r²SCAN predicts that Zn2GeSiN4 (space group P21) has a mass per unit volume of 5.53 g/cm3, a signed distance to the hull of all other phases (positive above) of 6 meV per atom and a cohesive energy of 4.48 eV per atom.